Computed values

ScGa2 (space group Imma) / r2SCAN meta-GGA / elastic modulus c44 64.3 GPa / elastic modulus c55 53.1 GPa / elastic modulus c66 73.7 GPa